Formula, Symmetry, System, Functional, Calculated lowest direct band-gap energy E_dir [eV]
hexagonal CsYTe₂, P6₃/mmc, on the lattice of CsLaTe2, DD-r2SCANH, 3.262
rhombohedral BiAlO₃, -, -, r2SCAN, 3.474